First-principles data

Formula	Space group	Case	Functional	Remark	Result
ordered CuS0.25Se0.25Te0.5	P3m1	-	PBEsol	without LO-TO splitting	top optical phonon 283 cm-1
ordered PbSnS0.5Se1.5	Pmm2	under uniaxial strain of +1.5% in the [010] direction	WC	-	energy relative to the unstrained cell 2.539 meV/atom; uniaxial stress, positive in tension 1.953 GPa
CrAlH6	R-3	-	PET-OMat-S (machine-learned potential)	-	volume 8.7 Å³/atom
C15 TiCo2	Fd-3m	+3.6% shear strain between [001] and [110]	PBEsol	-	density of states within about 0.2 eV of the Fermi level 1.387 states/eV per atom; energy relative to the unstrained cell 6.746 meV/atom; shear stress 5.089 GPa
Hf2ZrSnSe8	P3m1	-	r2SCAN+D3(BJ)-ATM	-	theoretical band gap 0.69 eV
CuMg2GaS4	I-4	-	PBEsol	-	static permittivity 8.3
AuIn	P63/mmc	-	PET-OMat-S (machine-learned potential)	-	volume 23.6 Å³/atom
Sn2Ge3S2Se3	R3m	-2.25% uniaxial strain along [0001]	HSEsol	-	volume 22.6 Å³/atom